IrF adsorbed on the Ir(111) surface precovered with 2.9 × 10^14 I atoms/cm², slab cell with a surface area of 1.03 nm²; rev-vdW-DF2; q_ads (Bader): -0.24 e; Δφ on adsorption: 0.48 eV; largest harmonic frequency of the adsorbed species: 585 cm-1
SiMe3(OEt) adsorbed on bare Mo(110), not dissociated, surface concentration 0.89E14 cm-2; r2SCAN+rVV10; adsorbate net charge from Bader analysis: -0.14 e; ΔΦ: -1.37 eV
Al(CH3)F adsorbed on Al-terminated Al3Ta(110); rev-vdW-DF2; q_ads (Bader): -0.30 e; ΔΦ_ads at an area of 1.4 nm² per adsorbate: 0.01 eV; largest harmonic frequency of the adsorbed species: 3007 cm-1
C2 adsorbed on Cu(111); rev-vdW-DF2; q_ads (Bader): -0.94 e; ΔΦ_ads at an area of 0.9 nm² per adsorbate: 0.27 eV; largest harmonic frequency of the adsorbed species: 1621 cm-1
CH3C(CH)NH on the mixed aluminum/nickel-terminated NiAl (110) surface; rev-vdW-DF2; q_ads (Bader): -1.18 e; ΔΦ_ads at an area of 0.94 nm² per adsorbate: -0.87 eV; largest harmonic frequency of the adsorbed species: 3434 cm-1
AlH3(N(CH3)3) adsorbed on Al-terminated θ-CuAl2(001) precovered with 8.2 Cl per nm², slab cell with a surface area of 1.46 nm²; rev-vdW-DF2 (remark: the surface itself rearranges); q_ads (Bader): -0.06 e; Δφ on adsorption: -1.00 eV; largest harmonic frequency of the adsorbed species: 3071 cm-1
Ga(NMe2)3 adsorbed on α-cristobalite SiO2(101) with 4.9 single silanols per nm², not dissociated, surface concentration 0.61E14 cm-2; r2SCAN+rVV10 (remark: at best metastable, as a reacted form is lower in r2SCAN+rVV10); adsorbate net charge from Bader analysis: 0.15 e; adsorption-induced change in vacuum level, ΔE_vac: -0.67 eV
benzene adsorbed on bare W(110), not dissociated, surface concentration 0.88E14 cm-2; r2SCAN+rVV10; adsorbate net charge from Bader analysis: -1.08 e; ΔΦ: -0.84 eV